| Compound | Symmetry | System | Functional | Remark | Result |
|---|---|---|---|---|---|
| gas-phase dissociative electron attachment e⁻ + BEtCl → BEt + Cl⁻ | - | - | CCSD(T)//ωB97X-D3(BJ) | not checked against measurements | thermochemical threshold energy at 0 K 0.47 eV |
| Al(CH3)3Br adsorbed on Mo(110) | - | - | rev-vdW-DF2 | an adsorbate has partly split; a pose with a barely broken bond is lower; some starts fell apart, so it may be short-lived | shortest bond from adsorbate Br to surface Mo 2.67 Å; shortest bond from adsorbate C to surface Mo 2.66 Å; Al-Br bond length within the adsorbate 2.90 Å; longest Al-C bond length within the adsorbate 2.00 Å |
| gallium(III) nitride | - | V_N–Sc_Ga complex, total spin moment of 0 μB in the +3 charge state and 1 μB in the +2 charge state, with a metastable structure in the +3 charge state | HISS | the pair isn't bound at some charges; such barriers missed their lab check, and real ones can be far lower | Marcus capture barrier (electron capture at charge +3) 2.35 eV; classical capture barrier from the configuration-coordinate curves (hole capture at charge +2) 0.02 eV; Marcus capture barrier (hole capture at charge +2) 0.02 eV |
| otherwise H-covered Si(110) | - | reaction SiH3CH3(g) → SiH3* + CH3* (dissociative adsorption) at two bonded surface atoms (bare Si and bare Si), 1.25 nm² cell | RPBE//r²SCAN+rVV10 | not checked against measurements | adsorption energy before reaction (negative if bound) 0.11 eV; reaction energy (from the separated reactants to the product) -1.43 eV |
| monoclinic Rh2Ga9 | Pc | r2SCAN cell and atomic positions, with c > a > b | LAK + Boltzmann transport with a constant mean free path | not checked against measurements | transverse orbital magnetoresistance Δρ/ρ (averaged over three axes, with field times mean free path at 100 T nm) 3.0 %; transverse orbital magnetoresistance Δρ/ρ (averaged over three axes, with field times mean free path at 1000 T nm) 64 %; longitudinal orbital magnetoresistance Δρ/ρ (averaged over three axes, with field times mean free path at 100 T nm) 1.3 %; longitudinal orbital magnetoresistance Δρ/ρ (averaged over three axes, with field times mean free path at 1000 T nm) 24 % |
| atomic F adsorbed on fluorinated bixbyite In2O3(111), with 10.1 F per nm² | - | adsorbate loading of 0.56 per nm² | r²SCAN+rVV10 | not checked against measurements; the gap nearly closes, so it's sensitive to the cell and method; one of several forms of this termination; a bond of the surface opens | adsorption energy (negative if bound) -1.88 eV; adsorption energy (against half a free F2 molecule) -1.02 eV |
| gas-phase dissociative ionization e⁻ + BCl2(NMe3) → BCl(NMe3)⁺ + Cl + 2 e⁻ | - | - | ωB97M-V//ωB97X-D3(BJ) | not checked against measurements | thermochemical threshold energy at 0 K 10.36 eV |
| CCHCHO(a) → CCHCO(a) + H(a) on the Co(0001) facet | - | - | r²SCAN+rVV10//rev-vdW-DF2 | the same calculation in rev-vdW-DF2 missed its lab check | activation barrier from the adsorbed reactant 0.57 eV |
| a free-standing (010) film of 6 cation layers cut from polar orthorhombic (Pca21) Hf0.5Zr0.5O2 | - | polar axis c, Hf and Zr in alternate planes, with 1 × (O replaced by 2 Cl) on each face per 27 Å² cell | r²SCAN+rVV10 | not checked against measurements | mean bond length of Cl bound to 2 cations (at the surface) 2.61 Å; mean Bader charge of Cl bound to 2 cations (at the surface) -0.64 e; mean bond length of O bound to 2 cations (at the surface) 1.91 Å; mean Bader charge of O bound to 2 cations (at the surface) -1.14 e; mean bond length of O bound to 4 cations (at the surface) 2.18 Å; mean Bader charge of O bound to 4 cations (at the surface) -1.36 e |
| TaPtTe5 | Cmcm | r2SCAN structure, axes a < b < c | r2SCAN | without dispersion, so weakly bound layers or chains may lie too far apart | mean Fermi velocity 7.75 ×10⁵ m/s |
| gaseous Co(NH2)2 | - | name: diamidocobalt | CCSD(T)//ωB97X-D3(BJ) | not checked against measurements; spin-contaminated | adiabatic electron affinity 1.00 eV; anion vertical detachment energy 1.19 eV |
| Ti(cyclo[CCHCHCHCH])Cl3* → TiCl3* + cyclo[CCHCHCHCH]* on the N/Ti-terminated TiN(100) surface | - | - | r²SCAN+rVV10//rev-vdW-DF2 | this method puts whole depositions too far uphill | reaction energy (each species adsorbed separately) 1.60 eV |
| amorphous MoO3 with an OH density of 4.1 nm⁻², as a model of native Mo oxide | - | inhibitor layer of pyridine (bound by pyridine → C5H4N* + H*), in-plane cell area 1.46 nm² | HSE06-D3(BJ)//r²SCAN+rVV10 | r2SCAN+rVV10 missed its lab check on layers' densities and losses; its electronic state is in doubt; not fully relaxed; one more molecule would fit; one patch of a glass that a learned potential made; sensitive to the site; some protons have moved; this layer may not form | reaction energy per added molecule (from 1.4 to 2 per nm²) -1.45 eV; reaction energy per added molecule (from 2 to 2.7 per nm²) -0.45 eV |
| bare Ru(0001) surface | - | RuO4 adsorbed on a full inhibitor layer of 1,2,4-triazole (bound by triazole → C2H3N3*; 3.8 per nm²), A = 1.57 nm², P = 10 Pa | transition-state theory on rev-vdW-DF2//r²SCAN+rVV10 | not checked against measurements; with estimated vibrations | log10 of the equilibrium fractional coverage by the intact molecule, ignoring reactions (250 °C) 0.0 |
| Al_S in free-standing monolayer 2H-WS2 | - | - | r²SCAN+rVV10 | such values missed their lab check | transition level above valence band (-1/-2) 2.47 eV; transition level below conduction band (-1/-2) -0.50 eV; transition level relative to the vacuum level (-1/-2) -3.48 eV |
| thiophene adsorbed on bare Cu2O(111) | - | molecular adsorption, coverage 0.81 nm⁻² | r²SCAN+rVV10 | - | deformation energy of the surface 0.52 eV; deformation energy of the adsorbate 0.13 eV; interaction energy of the deformed adsorbate and surface -2.04 eV; nonlocal dispersion term of the adsorption energy -0.42 eV |